Simulation summary

We ran r²SCAN on Rb8Zn4Ge4O15(O2) in P21, monoclinic and found that its formation energy from the elements is -1.77 eV per atom.
When Rb4Ag2H3I4F5 in P1 is calculated with r2SCAN+rVV10, the formation energy from the elements is -1.71 eV per atom.
We ran r²SCAN on Fe3Ni in P4/nmm, tetragonal and found that its volume is 11.5 Å3/atom.
We ran BEEF-vdW, on RPBE's structures on the (211) face of tetragonal iron hemiboride in I4/mcm, tetragonal (slab: large) and found that its E_ads(H) from BEEF-vdW is -0.52 eV.